First-principles data

formula; symmetry; case; functional; result
NaHgF₃; #161; (112̄0) slab, 11.7 Å film; HSE06 hybrid DFT; calculated lowest direct bandgap 3.810 eV
BaPdGe₃; -; (100) surface slab, about 9 Å thick; DFT (PBEsol); workfunction 3.77 eV
Ni8AgCu4Sn3; Pmmm; -; r2SCAN meta-GGA; "lattice parameter a 3.836 Å; lattice parameter b 6.953 Å; lattice parameter c 7.654 Å"
Mg2NiAl3; P63/mmc; -; SevenNet-l3i5 (machine-learned potential); E_form -0.26 eV/atom